DFT results

compound	space group	case	observed	theory	remark	result
CoPt3	Pm-3m	Fe substituting for Co, 1 in 8	-	DFT (r2SCAN)	-	density of electronic states g(E) within roughly 0.4 eV on either side of the Fermi level 0.781 states/eV per atom; spin polarization near the Fermi level -17.72 %; total spin magnetic moment of the cell 24.81 μB; highest spin magnetic moment among all atomic sites 3.541 μB
LuAuIn (10-10) surface	#189	film thickness 13.3 Å	-	DFT (PBEsol)	-	work function Φ 3.9 eV
PtNi3Ge2	#99	-	-	DFT (r2SCAN)	-	a 3.575 Å; lattice parameter c 6.074 Å
Sr2VPO7	#8	lanthanum substituting for strontium, substitution level 1/6	-	DD-r2SCANH	-	calculated occupied-unoccupied gap 3.032 eV; total spin magnetic moment of the cell 1 μB; highest spin magnetic moment among all atomic sites 0.772 μB
Sc4BiTe2Se	#139	-	-	DFT-LDA	-	density of electronic states g(E) within roughly 0.4 eV on either side of the Fermi level 0.676 states/eV per atom
Cu3Au-type TiPt3 (311) surface	-	film thickness 5.9 Å	-	hybrid DFT (HSE06)	-	calculated Eg 0.0 eV
CoNi2Zn (100) surface	#139	film thickness 5.3 Å	-	DFT (PBEsol)	-	density of electronic states g(E) within roughly 0.2 eV on either side of the Fermi level 1.297 states/eV per atom; spin polarization near the Fermi level -72.71 %; highest spin magnetic moment among all atomic sites 1.920 μB
Sn6Si3Ge	R3m	-	-	PET-OMAD-S (machine-learned potential)	-	enthalpy of formation 0.1 eV/atom
orthorhombic diantimony trisulfide	-	-	band gap = 1.72 eV (orthorhombic, 298 K, direct)	TASK	-	calculated largest Eg near the Fermi energy 1.975 eV; calculated occupied-unoccupied gap 1.975 eV
Hf2CoCu3Al2	#156	cadmium substituting for copper (next to 3 Al, 3 Co, 1 Cu and 4 Hf), substitution level 1/12	-	DFT-LDA	-	density of electronic states g(E) within roughly 0.4 eV on either side of the Fermi level 0.502 states/eV per atom
NiAu4Cu5	P4/mmm	(110) surface, 7.9 Å film	-	r2SCAN+rVV10	-	calculated Eg 0.0 eV
PtTe	#166	tin substituting for platinum, substitution level 1/14	-	HSE06+D3(BJ)	-	substitution energy 0.8 eV
Ga7Te10	R32	Au substituting for Ga (site 1 of 3), 1 in 14	-	DFT (r2SCAN)	doubtful	total spin magnetic moment of the cell 0.254 μB; highest spin magnetic moment among all atomic sites 0.026 μB
YAu4Ag2	#139	-	-	DFT (PBEsol)	-	mean atomic volume 19 Å^3/atom
Ga7As5Sb2	#160	-	-	r2SCAN+rVV10	-	enthalpy of formation -0.3 eV/atom
Fe5Co6Al	Immm	-	-	PET-OMat-S (machine-learned potential)	-	mean atomic volume 12 Å^3/atom